Calculated properties

## IrBa<sub>3</sub>O<sub>5</sub> in C2/m
DFT-r2SCAN results
volumetric mass density: 7.09 g/cm³
decomposition energy (negative if stable): 183 meV per atom
energy of cohesion: 5.16 eV atom⁻¹

## NiAu2As2 in P4/mmm
r2SCAN+rVV10 results
volumetric mass density: 11.63 g/cm³
decomposition energy (negative if stable): 250 meV per atom
energy of cohesion: 3.66 eV atom⁻¹
D(E<sub>F</sub>): 0.37 per eV per atom

## Th<sub>8</sub>CrNi<sub>3</sub>Si<sub>2</sub>O<sub>14</sub> in Amm2
DFT-r2SCAN results
volumetric mass density: 9.44 g/cm³
decomposition energy (negative if stable): 71 meV per atom
energy of cohesion: 7.31 eV atom⁻¹
D(E<sub>F</sub>): 0.12 per eV per atom

## WMnSrO<sub>6</sub> in P-1
r2SCAN+U results
volumetric mass density: 5.61 g/cm³
decomposition energy (negative if stable): 65 meV per atom

## VTiLaO<sub>6</sub> in P-1
DFT-r2SCAN results
volumetric mass density: 4.37 g/cm³
decomposition energy (negative if stable): 101 meV per atom
energy of cohesion: 6.57 eV atom⁻¹

## Sn<sub>3</sub>Zn<sub>11</sub>Ge<sub>4</sub>Sb<sub>2</sub>Te<sub>10</sub> in I-4m2
DFT-PBEsol results
volumetric mass density: 5.68 g/cm³
decomposition energy (negative if stable): 21 meV per atom
D(E<sub>F</sub>): 0.04 per eV per atom

## Zn<sub>3</sub>O in C2
DFT-r2SCAN results
volumetric mass density: 6.65 g/cm³
decomposition energy (negative if stable): 33 meV per atom
energy of cohesion: 2.60 eV atom⁻¹
D(E<sub>F</sub>): 0.11 per eV per atom

## SnCuTi<sub>2</sub> in Cmmm
DFT-r2SCAN results
volumetric mass density: 6.89 g/cm³
decomposition energy (negative if stable): 149 meV per atom
energy of cohesion: 4.30 eV atom⁻¹
D(E<sub>F</sub>): 0.73 per eV per atom